{"formula": "K4Y3ScSe8", "sg": "R-3m", "xc": "r2SCAN+rVV10", "hole mass (in the ab plane) [m_e]": 0.49, "hole mass (along c) [m_e]": 3.1}
{"formula": "TiMn₂GaC₂", "sg": "P6₃/mmc, #194", "xc": "r2SCAN meta-GGA", "field gradient Vzz (C) [×10²¹ V/m²]": 0.02}